DFT results

At the PBE level, gamma-ZrH(101) (film thickness 10.9 Å) shows a work function Φ of 3.87 eV. According to PBE, Y2Cl3 [#12] has an E_f of -1.91 eV per atom.